| crystal | symmetry | case | theory | remark | result |
|---|---|---|---|---|---|
| PtNi₃SiGe₃ | Pm | - | DFT-LDA | - | volume per atom 13.4 Å^3/atom |
| AlB3P4 | P-43m | - | r²SCAN | - | volume per atom 13.9 Å^3/atom |
| diarsenic trisulfide | - | two-dimensional structure | PBE+D3 | doubtful: it includes the strain energy of another functional's geometry | formation enthalpy -0.05 eV atom⁻¹ |
| magnesium cobaltite | Pmmn | - | GGA-PBE | - | electron effective mass 1.06 m_e |